Simulation summary

Within LDA, the (112̄0) surface plane of hexagonal TaNbN₂ (tantalum niobium nitride) (P6̄m2) (8.8 Å film) is found to have a mean distance to the nearest neighbour of 2.130 Å, a distance between the film's outermost nuclei of 7.126 Å and a shortest distance between two atoms of 2.026 Å.
the rhombohedral CMo₃P₂(101̄0) surface (R32) (7.8 Å film) was studied in PBEsol, where its mean distance to the nearest neighbour equals 2.225 Å, its distance between the film's outermost nuclei equals 6.843 Å and its shortest distance between two atoms equals 1.975 Å.
A two-dimensional (2D) nanosheet of trigonal Al₂SSe (P3̄m1) (2 layers) was studied in PBE+D3(BJ), where its mean distance to the nearest neighbour equals 2.383 Å, its height between the outermost atoms equals 12.90 Å and its mean spacing of the layers equals 8.172 Å.
the zinc blende aluminium phosphide(110) surface (F4̄3m) (5.8 Å film) was studied in PBE, where its mean distance to the nearest neighbour equals 2.356 Å, its distance between the film's outermost nuclei equals 4.263 Å and its shortest distance between two atoms equals 2.337 Å.
Within PBE, the L12 Ir₃Zr(111) surface (Pm3̄m) (11.5 Å film) is found to have a mean distance to the nearest neighbour of 2.764 Å, a distance between the film's outermost nuclei of 9.168 Å and a shortest distance between two atoms of 2.748 Å.
The (11-20) surface of 2H-AgCoO2 (P63/mmc) (7.2 Å film) was studied in PBE, where its mean distance to the nearest neighbour equals 1.931 Å, its distance between the film's outermost nuclei equals 5.750 Å and its shortest distance between two atoms equals 1.839 Å.
Within r2SCAN, the (112̄0) surface plane of rhombohedral AlInO₃ (aluminum indium oxide) (R3c) (5.2 Å film) is found to have a mean distance to the nearest neighbour of 1.907 Å, a distance between the film's outermost nuclei of 4.322 Å and a shortest distance between two atoms of 1.827 Å.
Within LDA, the titania-B(001) surface (12.4 Å film) is found to have a mean distance to the nearest neighbour of 1.836 Å, a distance between the film's outermost nuclei of 10.77 Å and a shortest distance between two atoms of 1.762 Å.
The (100) surface plane of tetragonal HfSnO₄ (hafnium tin oxide) (P4̄2₁m) (7.3 Å film) was studied in PBE, where its mean distance to the nearest neighbour equals 2.020 Å, its distance between the film's outermost nuclei equals 6.910 Å and its shortest distance between two atoms equals 1.984 Å.
The (112̄0) surface plane of trigonal CdHgTe₂ (cadmium mercury telluride) (P3m1) (4.5 Å film) was studied in LDA, where its mean distance to the nearest neighbour equals 2.707 Å, its distance between the film's outermost nuclei equals 2.777 Å and its shortest distance between two atoms equals 2.704 Å.
Within PBE+D3(BJ), a sheet of ZrSSe (R3m) (2 layers) is found to have a mean distance to the nearest neighbour of 2.618 Å, a height between the outermost atoms of 9.449 Å and a mean spacing of the layers of 6.186 Å.
Within LDA, the (100) surface plane of orthorhombic TaRuO₄ (tantalum ruthenium oxide) (Cmmm) (6.4 Å film) is found to have a mean distance to the nearest neighbour of 1.903 Å, a distance between the film's outermost nuclei of 5.864 Å and a shortest distance between two atoms of 1.819 Å.
A two-dimensional (2D) nanosheet of monoclinic TaMoSe₄ (tantalum molybdenum selenide) (Cm) (1 layer) was studied in r2SCAN+rVV10, where its mean distance to the nearest neighbour equals 2.555 Å, its height between the outermost atoms equals 3.323 Å, its lattice constant a equals 3.388 Å and its lattice constant b equals 5.870 Å.
Within PBE, the (001) surface of Co2GeSi (P21) (4.6 Å film) is found to have a mean distance to the nearest neighbour of 2.292 Å, a distance between the film's outermost nuclei of 3.755 Å and a shortest distance between two atoms of 2.223 Å.
Within PBEsol, the rock salt zirconium mononitride(001) surface (Fm3̄m) (20.4 Å film) is found to have a mean distance to the nearest neighbour of 2.240 Å, a distance between the film's outermost nuclei of 18.29 Å and a shortest distance between two atoms of 2.136 Å.
the cubic rubidium bromide(110) surface (Pm3̄m) (16.8 Å film) was studied in LDA, where its mean distance to the nearest neighbour equals 3.420 Å, its distance between the film's outermost nuclei equals 14.05 Å and its shortest distance between two atoms equals 3.394 Å.